compound & symmetry & system & theory & result \\
\hline
VMnCrAlO$_6$ & No. 146 & - & r2SCAN & net magnetization 0.90 μB per atom \\
MoAs & No. 194 & W-on-Mo substitution (site 2 of 2), 1 in every 16 substituted & SevenNet-l3i5 (machine-learned potential) & substitution energy E$_{sub}$ 0.57 eV \\